DFT results

hexagonal NaMo3Se3 in P6_3/m, No. 176 by PET-OMAD-S (machine-learned potential) → volume 20.5 Å^3/atom
tetragonal ordered Cs0.5Li0.5Cl in P4/nmm, No. 129 by revPBE+D3(BJ) → volume 28.9 Å^3/atom
orthorhombic Pb4SnS5 in Immm, No. 71 by MACE-MPA-0 (machine-learned potential) → volume 26.8 Å^3/atom
monoclinic ordered FeTe1.5S0.5 in Pm, No. 6 by GGA-PBEsol → volume 18.6 Å^3/atom
monoclinic YScAlN3 in C2/c, No. 15 by PET-OMat-S (machine-learned potential) → volume 11.8 Å^3/atom
rhombohedral ordered K0.5Na0.5I in R-3m, No. 166 by LDA → volume 35.0 Å^3/atom
orthorhombic Zr4Sc2GaTe2 in Amm2, No. 38 by GGA-PBEsol → volume 21.0 Å^3/atom
orthorhombic ordered RuP0.5As0.5 in Pmc2_1, No. 26 by PET-OMat-S (machine-learned potential) → volume 14.7 Å^3/atom